Calculated properties

Within HSE06//r²SCAN+rVV10, hydroxylated rutile SnO2(110), with 4.7 terminal OH and 4.7 bridging OH per nm², after replacing 0.8 OH per nm² by F (cell area 1.29 nm²) (remark: sensitive to the slab's thickness) is found to have a vacuum-level shift ΔE_vac from the unmodified surface, with the slab-interior potential as reference of 0.17 eV.
Within HSE06 + Boltzmann transport with a constant mean free path, Sc2Pd (Fd-3m, cubic) (r2SCAN-optimized geometry) (remark: the same calculation in r2SCAN missed its lab check; it has a gap, or nearly one, in some functional, so may be no metal) is found to have an apparent carrier conc. n_Hall at 295 K (from magnitude of avg. R_H) of 3.91 ×10²² cm⁻³ and a 295 K Hall mobility per nm of MFP of 0.546 cm²/Vs.
The initial uptake of MoO2Cl2 after the inhibitor pyridine (100 Pa; a layer with a one-molecule gap in each cell wherever it stays) on adsorbate-free C54-TiSi2(001) with respect to amorphous HfO2 with 6.7 surface OH groups/nm² (10 Pa precursor partial pressure) was studied in transition-state theory on r²SCAN+rVV10 (no better than guessing on published processes) (remark: this method missed its lab check on sticking probabilities; first steps on ideal surfaces, not a film's selectivity; one patch of a glass that a learned potential made; the slab has a lower form; this approach missed its lab check on selectivity; uptake on TiSi2(001) is rough), where its log10(rate on TiSi2(001) / rate on HfO2) at 250 °C equals 0.0, its log10(rate on TiSi2(001) / rate on HfO2) at 400 °C equals 0.0 and its log10(rate on TiSi2(001) / rate on HfO2) at 550 °C equals 0.0.
The Zn vacancy in wurtzite zinc oxide (charge state -1, total spin 1/2, point group approx. Cs) was studied in r²SCAN on HSE06 geometries, where its integrated spin density summed over all O sites equals 0.91 electrons and its integrated spin density summed over all Zn sites equals 0.09 electrons.
Within PBEsol, a 5-atom Ir cluster on α-cristobalite SiO2(101) with 2.4 OSiMe3 and 2.4 OH per nm² (lowest form found, unreacted with the surface) (remark: the same calculation in r2SCAN+rVV10 missed its lab check; may include a change of the surface itself; an atom lies within the surface; rests on an intact structure that is metastable against reacting with the surface; a cluster reacted with the surface in this method; the flat form isn't level) is found to have an E_b/n relative to isolated adatoms (positive = attractive) of 2.34 eV, an adatom detachment energy (one atom, final state an isolated adatom) of 2.89 eV, an energy per atom relative to the bulk metal of 3.43 eV, a binding energy per atom relative to free atoms (positive = bound) of 4.94 eV and a fragmentation energy, N → 3 + 2 atoms, both fragments adsorbed of 4.87 eV.
Within r2SCAN, a Zn atom (neighbours O at 1.99, 2.00 and 2.17 Å; H at 1.73 Å; nearest metal Zn at 2.72 Å; 1.73 Å from the defect) at an O vacancy holding one H (charge -1; as H on metal; the missing O was bonded to 2 In and 2 Zn; nearest metals Zn at 1.8 Å, In at 2.1 Å, Zn at 2.1 Å, In at 2.4 Å and Ga at 3.3 Å) in InGaZnO4 (amorphous, quench rate = 270 K/ps) (remark: not checked against measurements; a learned potential made the glass; it may ionize in a larger cell; metals trap two of the electrons, and in HSE06 such forms are almost never as stable as charge +1; without the cell's charged background, about 0.2 eV higher per unit of positive charge; with the core hole its sign may differ) is found to have a Zn 1s BE shift (initial state only) vs. mean Zn BE of the defect-free film of 0.88 eV and a change in the atom's initial-state Zn 1s binding energy on introducing the defect of 0.88 eV.
Within r²SCAN-D4//ωB97X-D3(BJ), gaseous NiFCl⁺ (quartet, cation of: chlorofluoronickel) (remark: the doublet is spin-contaminated, so the true gap may differ much; a ground state's spin is unsure) is found to have an electronic spin-state splitting E_doublet − E_quartet of 0.42 eV.
An O atom (bonded to 1 In and 2 Zn; 2.87 Å from the defect) at an O vacancy holding two H (charge +2; as one H on metal and a hydroxyl; the missing O was bonded to 1 In and 2 Zn; nearest metals Zn at 1.9 Å, In at 2.2 Å, Zn at 2.4 Å, In at 3.1 Å and Zn at 3.6 Å) in amorphous In-Ga-Zn oxide (In:Ga:Zn = 2:1:3) was studied in r2SCAN (remark: such values missed their lab check; a learned potential made the glass; the sign means little, as η is near 1), where its C_Q (e²qQ/h) of ¹⁷O equals 2.24 MHz and its EFG asymmetry parameter η equals 0.90.
monoclinic (P21/c) ZrO2 with Sb on 18.8% of the cation sites and compensating vacancies on 4.69% of the O sites (stress-free, one quasi-random Zr26Sb6O61 cell) was studied in r²SCAN+rVV10, where its average Bader charge of Sb equals 1.99 e, its average Bader charge of Zr equals 2.68 e and its average Bader charge of O equals -1.34 e.
The antiphase boundary on (110) in silicon carbide (F-43m, cubic) (laterally displaced from the ideal geometry, in-plane biaxial strain ε = −2%) was studied in HSE06 on r²SCAN geometries (remark: not checked against measurements), where its fault energy per unit area equals 2346 mJ/m².
An O dopant on an As site in ZB gallium arsenide (off-centre O configuration with q = -1, phonon–electron scattering omitted) was studied in HSE06 (partly with r²SCAN force constants) + T-matrix and Boltzmann transport (remark: the same calculation in r2SCAN missed its lab check on dopants that give free carriers; the defect's scattering is probably a little low; from a small supercell, whose images affect the defect strongly), where its κ_ph (T = 300 K, n_def = 1 × 10¹⁷ cm⁻³) equals 45.9 W/m·K, its κ_L at 300 K with 1 × 10¹⁸ defects/cm³ equals 44.0 W/m·K, its lattice heat conductivity for 1 × 10¹⁹ defects per cubic centimeter at 300 K equals 34.3 W/m·K, its 300 K lattice thermal conductivity at a defect density of 1E20 cm-3 equals 15.4 W/m·K and its 300 K lattice thermal conductivity at a defect density of 1E21 cm-3 equals 4.39 W/m·K.
Within LAK + defect scattering theory, a N dopant on a Si site in cobalt monosilicide (P2_13, cubic) (remark: not checked against measurements; only the initial slope, as a whole at.% may add far less) is found to have a Δρ_0/c in the dilute limit of 901 μΩ cm per at.%.
the reaction SiH3N(C(CH3)(NCH3))(CH3)* → Me-amd* + SiH3* on Ir(111) (Me-amd: N,N'-dimethylacetamidinate) was studied in r²SCAN+rVV10//rev-vdW-DF2 (remark: the same calculation in rev-vdW-DF2 missed its lab check; it probably has a faster way to split; only an estimate, as no saddle converged; a reactant or product has no intact minimum), where its apparent activation barrier, referenced to the gas-phase reactant equals -0.61 eV.
Within PBEsol, interstitial F at the 1/2⟨110⟩ 60° dislocation in rhodium (Fm-3m, cubic) (Burgers vector b = 1/2⟨110⟩, ξ = ⟨110⟩, glide on (111), linear defect density of 1 per 8.0 Å) is found to have a shortest interatomic distance to F at the core of 1.99 Å, a Löwdin atomic charge of F at the dislocation core of -0.46 e, a distance of the lowest-energy site from the dislocation core centre of 4.1 Å and an excess Voronoi volume of its most stable site in the clean dislocation core of 5.1 %.
Within r²SCAN+rVV10, SiMe3(NMe2) adsorbed on TiN(111), with a full layer of O in the places of the next N (not dissociated, surface concentration 1.08E14 cm-2) (remark: an idealized termination; a bond of the surface opens) is found to have a shortest N(adsorbate)-Ti(surface) bond length of 2.11 Å, a maximum adsorption-induced Si–N bond length change of 0.107 Å, a maximum adsorption-induced C–N bond length change of 0.043 Å and a maximum adsorption-induced Si–C bond length change of -0.017 Å.
A Ga atom (bonded to 4 O; 3.58 Å from the defect) at an O vacancy (charge 0; the missing O was bonded to 1 In and 3 Zn; nearest metals In at 1.6 Å, Zn at 1.8 Å, Zn at 2.3 Å, Zn at 2.4 Å and Ga at 3.6 Å) in amorphous In-Ga-Zn oxide (In:Ga:Zn = 1:1:2) was studied in HSE06 on r²SCAN geometries (remark: such values missed their lab check; a learned potential made the glass), where its C_Q (e²qQ/h) of ⁷¹Ga equals -18.5 MHz.